Simulation summary

| Crystal | Functional | Remark | ΔE_seg (reference: same defect in bulk MoSi2, negative = segregation favored) [eV] |
|---|---|---|---|
| diffusion of the Si self-interstitial along the (114)[1-10] symmetric tilt grain boundary in C11b MoSi2 | DFT-r2SCAN | not checked against measurements | -3.79 |